[PBE] Au3In4Sn2 in P-3m1, P-3m1 order with 33% unlike pairs (remark: doubtful: it includes the strain energy of another functional's geometry): energy relative to the ordered P3m1 structure = 4.130 meV/atom
[SevenNet-l3i5 (machine-learned potential)] MgZnO2 in P3m1: average volume per atom = 12 Å3/atom
[GFN1-xTB (tight binding)] In5P3As2 in Cm, No. 8, -1.5% uniaxial strain along [001]: average volume per atom = 27 Å3/atom
[PBE] CoNiGeSi in Pmc2_1, No. 26, +1.5% uniaxial strain along [100]: computed bandgap energy = 0.0 eV